Computed values

VRh [P4/mmm] / HSE06 / average DOS within approximately ±0.4 eV of the Fermi level: 0.802 states/eV per atom
HfZrV4 [F-43m] / WC / average DOS within approximately ±0.4 eV of the Fermi level: 1.928 states/eV per atom
Co2FeAl [Fm-3m], Ge substituting for Al, 1 in 8 / r²SCAN+rVV10 (remark: doubtful) / average DOS within approximately ±0.4 eV of the Fermi level: 0.290 states/eV per atom / spin polarization near the Fermi level: 23.59 %
Hf₅MoN₆ [P6̄m2, hexagonal] / r²SCAN+SOC / average DOS within approximately ±0.4 eV of the Fermi level: 0.380 states/eV per atom
Zr₁₂C₆As₂PSe₃ [P6̄2m, hexagonal] / PBEsol / average DOS within approximately ±0.4 eV of the Fermi level: 0.393 states/eV per atom / energy of mixing ΔE_mix (reference states: Zr₄C₂PSe and Zr₄C₂AsSe, both in space group P6̄m2): 2.956 meV atom⁻¹
NbMo₅ [C2/m, monoclinic], Mo_Nb⁰ defect, 36-site supercell / HSE06 / average DOS within approximately ±0.4 eV of the Fermi level: 0.437 states/eV per atom
RhCu [I41/amd], neutral Cu-on-Rh antisite, 32-atom cell / PBEsol / average DOS within approximately ±0.4 eV of the Fermi level: 1.153 states/eV per atom
TaIrCuNi₃ [R3m, rhombohedral] / WC / average DOS within approximately ±0.4 eV of the Fermi level: 0.958 states/eV per atom
Cr₂Rh [Fd3̄m, cubic], Ni_Cr defect, 1 of 16 replaced / MS0 / average DOS within approximately ±0.4 eV of the Fermi level: 0.797 states/eV per atom
Ti2SbTe2 [R-3m], neutral Te interstitial, 35-atom cell / r²SCAN+D3(BJ)+SOC / average DOS within approximately ±0.4 eV of the Fermi level: 0.674 states/eV per atom
Ta₂MoVS₈ [Pmm2, orthorhombic], Cl_S defect (next to 2 Ta and 1 V), 6.25% Cl doping / vdW-DF-C09 / average DOS within approximately ±0.4 eV of the Fermi level: 0.522 states/eV per atom / net spin magnetic moment per cell: 0.001 μ_B / largest on-site spin moment: 0.001 μ_B
Zr₃NbO [Pm3̄m, cubic], S_O defect, 1 of 8 replaced / r2SCAN / average DOS within approximately ±0.4 eV of the Fermi level: 0.750 states/eV per atom